DFT results

compound, symmetry, theory, states at Fermi level with spin-orbit coupling [per eV per atom]
TaMoFe₄, F4̄3m, r2SCAN, 0.56